First-principles data

rev-vdW-DF2 predicts that Br adatom on free-standing monolayer 2H-MoTe₂ (remark: a further charge may be stable) has a thermodynamically stable charge state with the Fermi level at mid-gap of -1 e.
rev-vdW-DF2 predicts that the reaction Al(CH3CH(CH2)CH3)(EtCp)* → Al(CH3CH(CH2)CH3)* + (EtCp)* on Al/Ru-terminated RuAl(110) (remark: this method puts whole depositions too far uphill; an adsorbate's ring lies on the surface, and has nearly left its metal) has a ΔE_rxn (species adsorbed separately) of -0.38 eV.
RPBE gives substitutional Cu on Si sites at the MoSi₂(110)/TaN(0001) interface (tetragonal MoSi₂, Ta-terminated WC-type TaN) (0.71 nm² of interface per solute atom, surface cell ratio 4:9, relative rotation 0.1°, residual TaN strain 2.8% / 2.5%) (remark: the same calculation in r2SCAN missed its lab check; an idealized interface, with no sites tried inside the TaN; the conductor would break within itself first) a change in Griffith work of interfacial separation per solute atom (Rice-Wang, negative if embrittling), solute on the MoSi₂ fracture surface of 0.03 eV.
DD-PBE0 on HSE06 geometries gives the Bi_Si–Te_Si complex in diamond cubic silicon (space group Fd3̄m) (charge 0, spin 1/2, about C3v symmetry, nucleus: Bi with 3 Si at 2.62 to 2.63 Å and 1 Te at 3.21 Å, part of the defect, 3.99 Å from the atom with the most spin) (remark: probably depends on the cell's size) a Voronoi spin population of the atom of 0.010 electrons.
PBEsol at r2SCAN's lattice gives the C_N–Va_B complex in zinc blende boron nitride (charge -2, C3v symmetry, atom: the defect's C, with 3 B as neighbours) a highest single-atom vibrational wavenumber with all other atoms frozen of 955 1/cm.
r2SCAN with HSE06 band edges predicts that the Ga_Dy defect in cubic dysprosia (Wyckoff 8a site with 6 O neighbours, mean distance 2.28 Å, under the most favourable growth conditions, Δμ_Ga = -3.89 eV and Δμ_Dy = -7.83 eV relative to the elemental phases) (remark: the guest's 4f shell is frozen; not checked against measurements) has a defect formation energy ΔHD,q (q = +2, EF = EV) of 0.58 eV, a defect formation energy ΔHD,q (q = 0, EF = EV) of 1.62 eV and a defect formation energy E^f for a mid-gap Fermi level of 1.62 eV.
HSE06 predicts that F on N's site next to Mn on Ga's site in wurtzite GaN (space group P63mc) (charge +1, spin 5/2, about Cs symmetry, nucleus: Ga with 4 N at 1.90 to 1.96 Å, 3.24 Å from the atom with the most spin) (remark: the isotropic part lacks core polarization) has a principal value of A(⁶⁹Ga) closest to zero of 8.27 MHz, a middle principal value of A(⁶⁹Ga) by magnitude of 8.85 MHz and a gallium-69 hyperfine parameter along the principal axis of strongest coupling of 10.8 MHz.
PBEsol gives the band of the O-H stretch of hydrogen-bonded OH bonded to two Al (the higher in wavenumber of 2 such; one mode per cell) at the reacting site before the step O-H* + O-Hf(OH)3* → (O)2Hf(OH)2* + H2O (earlier: HfCl4 binds at O-H and loses Cl as HCl, then H2O replaces the grafted group's Cl with OH, releasing HCl (three times)) on hydroxyl-covered (0001) face of alpha-Al₂O₃ with 15.3 bridged OH groups/nm² (simulation cell of 1.4 nm²) (remark: such values missed their lab check in r2SCAN+rVV10) a wave number (harmonic) of 3464 1/cm.
HSE06 predicts that the Fe_Ga–Zn_Ga complex in monoclinic gallium(III) oxide (charge +2, spin 3, on the Ga site with 4 O at a mean 1.84 Å and the Ga site with 6 O at a mean 2.00 Å, about C1 symmetry, nucleus: Ga with 4 O at 1.82 to 1.87 Å, 6.59 Å from the atom with the most spin) (remark: the ground state is unsure; the isotropic part lacks core polarization) has a principal value of A(⁶⁹Ga) closest to zero of -10.5 MHz, a middle principal value of A(⁶⁹Ga) by magnitude of -11.0 MHz and a gallium-69 hyperfine parameter along the principal axis of strongest coupling of -11.1 MHz.
B3LYP-D4/C-PCM gives the TS2 structure on the Zn–S cleavage pathway of Zn(OH)(H₂O)₂-SH (a molecular model of ZnS) reacting with HF in water (3 further explicit waters, etchant at 1 mol/L, a path on which the metal first binds the new group; at this point: Zn-S breaks) a Zn–S distance to the leaving group of 3.200 Å and an absolute value of the imaginary frequency of 72 1/cm.
HSE06 on r2SCAN geometries predicts that a Ga atom (neighbours O at 1.80, 1.83 and 1.85 Å; H at 1.70 Å; nearest metal Ga at 3.03 Å; 1.7 Å from the defect) at an O vacancy holding one H (charge +1; as H on metal; the missing O was bonded to 1 In and 3 Ga; nearest metals Ga at 1.9 Å, Ga at 1.9 Å, Ga at 2.4 Å, In at 2.7 Å and Ga at 3.2 Å) in amorphous indium gallium oxide with an atomic In:Ga ratio of 1:2 (remark: such values missed their lab check; a learned potential made the glass) has a ⁷¹Ga QCC (C_Q) of 18.0 MHz and an EFG asymmetry parameter η of 0.10.
PW6B95-D3(BJ)//ωB97X-D3(BJ) gives SiF₄ + SiH₂I₂ → SiF₃I + SiH₂FI (gas-phase ligand exchange) (remark: not checked against measurements) a ΔrH(298 K) of 27.2 kJ mol⁻¹.
HSE06 (partly with r2SCAN force constants) + T-matrix and Boltzmann transport predicts that the Pt_Zn defect in wurtzite zinc(II) oxide (space group P6₃mc) (neutral, 2 unpaired electrons, off-centre Pt, 1×10²⁰ cm⁻³ defects) (remark: the same calculation in r2SCAN missed its lab check; leaves out scattering by the defect's spin or reorientation; the longest shear waves are probably too slow) has an avg. phonon-defect scattering rate (ΔIFC only, f = 0.5 THz) of 0.21 ns⁻¹ and an avg. phonon-defect scattering rate (ΔIFC only, f = 1 THz) of 5.2 ns⁻¹.
rev-vdW-DF2 predicts that gaseous AuC5F6HN2, the monomer of Au3(C5HF6N2)3 (C5HF6N2 has SMILES FC(F)(F)c1cc(C(F)(F)F)[n-]n1) (from the crystalline phase in P1̄ with Z_prim = 2) has a total dipole moment μ_tot of 4.44 D.
PW6B95-D3(BJ)//ωB97X-D3(BJ) gives an intermediate of the gas-phase ligand exchange Sc(Me-amd)Cp2 + SiH3N(CH3)2 → Sc(N(CH3)2)Cp2 + SiH3N(C(CH3)(NCH3))(CH3) (singlet, with both the old and the new bonds; Me-amd: N,N'-dimethylacetamidinate) (remark: not checked against measurements) a H − H(separated reactants) at 298 K of 14.1 kJ mol⁻¹.
RPBE predicts that diffusion of the pair of substitutional B and a vacancy on Si sites along the coincidence interface of Si-terminated NiSi2(111) with O-terminated α-quartz SiO2(0001) (7:4 coincidence cell, rotation angle 19.1°, SiO₂ strained by 2.4% and 2.4%) (remark: the same calculation in r2SCAN missed its lab check; an idealized interface) has a point-defect segregation energy from bulk NiSi₂ (negative if exothermic) of -0.94 eV.
HSE06 gives V_Si near the interface of a pseudomorphic Si₀.₅Ge₀.₅ epilayer on Si(001) (d = 2.0 Å into Si from interface 1, 4 bonded Si neighbours) (remark: one site in one model) a minimum silicon–silicon separation across the vacancy in the 0 charge state of 2.90 Å.
HSE06 on r2SCAN geometries gives an O atom (neighbours In at 2.04 Å (which has 5 O), In at 2.06 Å (6 O), In at 2.10 Å (5 O); 2.69 Å from the defect) at an O vacancy (charge 0; the missing O was bonded to 3 In and 1 Ga; nearest metals In at 1.7 Å, Ga at 1.8 Å, In at 2.2 Å, In at 2.6 Å and Ga at 3.0 Å) in amorphous In-Ga oxide (In:Ga = 1:1) (remark: such values missed their lab check; a learned potential made the glass) a C_Q(¹⁷O) of 4.71 MHz and an EFG asymmetry parameter η of 0.38.
DD-r2SCAN gives the Sc_Hf–Va_O complex in m-hafnia (at the O site with 3 Hf neighbors (average distance 2.08 Å), spin moment 1 μB in the 0 charge state and 0 μB in the -1 charge state, with the -1 charge state in a metastable structure) (remark: such values missed their lab check) a relaxation energy in charge state 0, from the equilibrium geometry of charge state -1 of 1.03 eV, a Huang–Rhys factor S for relaxation in charge state 0 from the geometry of charge state -1 of 28, an effective phonon frequency ħΩ for charge state 0 in the 0/-1 configuration coordinate diagram of 30 meV, a relaxation energy in charge state -1, from the equilibrium geometry of charge state 0 of 0.96 eV, a Huang–Rhys factor S for relaxation in charge state -1 from the geometry of charge state 0 of 27 and an effective phonon frequency ħΩ for charge state -1 in the 0/-1 configuration coordinate diagram of 29 meV.
detailed balance with unit sticking on optB88-vdW//rev-vdW-DF2 gives SiBr₃I adsorbed on the TiSi₂ (131) facet terminated by silicon and titanium (C54 structure, a axis shortest, c axis longest) (remark: the same calculation in rev-vdW-DF2 missed its lab check on binding energies; an adsorbate has partly split; some starts fell apart, so it may be short-lived) a log10 of the desorption rate constant in s⁻¹ at 200 °C of -10.1, a log10 of the desorption rate constant in s⁻¹ at 300 °C of -5.5 and a log10 of the desorption rate constant in s⁻¹ at 400 °C of -2.3.
PBEsol on HSE06 geometries predicts that the Ca_Zr–Va_O complex in monoclinic zirconium dioxide (charge +1, spin 1/2, on the O site with 3 Zr at a mean 2.09 Å, about C1 symmetry, nucleus: O with 3 Zr at 2.03 to 2.17 Å, 2.96 Å from the atom with the most spin) (remark: this charge is never the stable one) has an isotropic ¹⁷O hyperfine constant A_iso of -1.79 MHz, an electron–nuclear dipolar coupling constant T for ¹⁷O (A∥ = A_iso + 2T) of -5.95 MHz, a quadrupolar coupling constant χ of oxygen-17 of -0.90 MHz and a Voronoi spin population of the atom of 0.037 electrons.
r2SCAN+rVV10 with HSE06 band edges gives the Re_As defect in monoclinic arsenic selenide (4e position, CN = 3 (Se), average neighbour distance 2.43 Å) (remark: a lower state may be missing) a zero-phonon energy for hole capture at a centre of charge -1 of 1.26 eV, a Franck–Condon relaxation energy on hole trapping by the -1 charge state of 0.36 eV, a mean phonon energy of the q → q + 1 hole-capture transition with q = -1 of 18 meV, a lower-bound Huang-Rhys factor for capture of a hole by the defect with charge -1 of 20.2, a crossing-point barrier for nonradiative multiphonon hole capture by the center in charge state -1 of 0.56 eV and a FWHM at 300 K of the luminescence from hole capture by a centre of charge -1 of 0.33 eV.
PBEsol ΔSCF on HSE06 geometries gives an N atom (bonded to 1 N at 1.45 Å and 2 Si at 1.69 to 1.73 Å; 2.6 Å from the defect's centre; 5.2 Å into the amorphous Si3N4 from the interface) at interstitial O (charge 0; 2.9 Å into the amorphous Si3N4 from the interface) in a stack of SiO2 on Si3N4 (remark: atoms' shifts narrowly missed their lab check; one small model of the interface; atoms move off their sites) a core-level shift (CLS) of N 1s from its mean binding energy inside the pristine (defect-free) amorphous Si₃N₄ of 1.17 eV, an initial-state component of the N 1s binding-energy shift, referenced to the average peak position inside the pristine a-Si₃N₄ of 1.00 eV and a final-state term in ΔEB(N 1s), taking the interior mean of the defect-free amorphous Si₃N₄ as zero of 0.17 eV.
a collision-limit estimate on CCSD(T)//PBE0-D3(BJ) with Lindemann falloff predicts that the gas-phase reaction Al(CH3)I2 → Al(CH3)I + I (remark: not checked against measurements) has a log10(k_max / s⁻¹) at 300 °C in 100 Pa N₂, with k_max an upper bound on the rate constant of -14.7.
HSE06 ΔSCF on HSE06+D3(BJ) geometries predicts that a Hf atom (bonded to 5 O at 2.00 to 2.29 Å and 1 Hf at 3.79 Å; 2.0 Å from the defect's centre; 5.5 Å into the amorphous HfO2 from the interface) at an O vacancy (charge 0; 4.2 Å into the amorphous HfO2 from the interface) in a stack of amorphous HfO2 on monolayer WS2 (remark: atoms' shifts narrowly missed their lab check; one small model of the interface; the frozen core made Hf's shifts 21% too large in test molecules) has a core-level shift (CLS) of Hf 4f from its mean binding energy inside the pristine (defect-free) amorphous HfO₂ of -0.81 eV.
LDA gives a coherent rutile TiO₂/HfO₂ multilayer with periodic (100) stacking (7 cation planes alternating with 1, zero external stress, symmetry P2/m, a, b, c directions of undistorted rutile) (remark: not checked against measurements; the rutile cell can't hold a distortion that may lower it) a lattice parameter a of 4.581 Å, a unit-cell edge length b of 4.575 Å, a c-axis lattice constant of 2.959 Å and a V/Z of 31.01 Å3.
r2SCAN gives an In atom (with a share of the trapped electrons; neighbours O at 2.13, 2.16, 2.23, 2.31 and 2.45 Å; nearest metal Ga at 2.72 Å; 1.86 Å from the defect) at an O vacancy (charge 0; the missing O was bonded to 2 In and 1 Ga; nearest metals Ga at 1.7 Å, In at 1.9 Å, In at 2.4 Å, In at 3.0 Å and Ga at 3.1 Å) in amorphous indium gallium oxide with an atomic In:Ga ratio of 2:1 (remark: a learned potential made the glass) a ns(defect) − ns(no defect) within the same atom's sphere of 0.10.
rev-vdW-DF2 predicts that Al(CH₃)Cl* on Rh(100) (remark: some starts fell apart, so it may be short-lived) has a net atoms-in-molecules (AIM) charge of the adsorbate of 0.74 e, an adsorption-induced work function shift Δφ for a surface area of 1.16 nm² per adsorbate of -0.25 eV and a highest harmonic vibrational frequency of the adsorbate of 3029 1/cm.
LAK on r2SCAN geometries predicts that a Zn atom (bonded to 3 O and 1 H; to 4 O without the defect; 1.83 Å from the defect) at an O vacancy holding one H (charge +1; as H on metal; the missing O was bonded to 4 Zn; nearest metals Zn at 1.9 Å, Zn at 1.9 Å, Zn at 2.0 Å, Zn at 2.5 Å and Zn at 3.5 Å) in amorphous In-Zn oxide (In:Zn = 1:2) (remark: such values missed their lab check; a learned potential made the glass) has a nuclear quadrupole coupling constant C_Q of ⁶⁷Zn of -24.6 MHz.
r2SCAN on HSE06 geometries gives the Ga_Si–Liᵢ complex in low quartz (silicon dioxide) (charge +1, spin 1/2, about C1 symmetry, nucleus: Ga with 4 O at 1.74 to 1.93 Å and 1 Li at 2.63 Å, part of the defect, 1.93 Å from the atom with the most spin) (remark: HSE06, which gave the structure, may spread the hole too far) a ⁶⁹Ga quadrupole coupling constant of -40.7 MHz and a Voronoi spin population of the atom of -0.007 electrons.
r2SCAN with HSE06 band edges predicts that the Agᵢ defect in tetragonal BTO (space group P4mm) (chemical potentials referenced to the elemental phases) (remark: the perfect host is probably unstable at 0 K; a lower state may be missing; not checked against measurements) has a defect formation energy E^f for a mid-gap Fermi level of 4.71 eV and an equilibrium charge state for a mid-gap Fermi level of 2 e.
ωB97M-V/C-PCM//B3LYP-D4 predicts that the aqueous oxidation of the Ga-N bond of GaCl2(H2O)-NH2 (a cluster model of GaN) by Br2 (3 further explicit waters, etchant at 1 mol/L, multistep oxidation) (remark: this method missed its lab check; the change with temperature is unreliable; a lower path may exist; rough, as its top isn't a saddle; the metal has fewer neighbors than in many solids, so may react far more easily than its film; the metal may hold too few waters; ωB97M-V's barriers on metals are below measured ones) has a lg(k/s⁻¹) per bond from Eyring theory at 80 °C and c(etchant) = 1 mol/L of -1.0.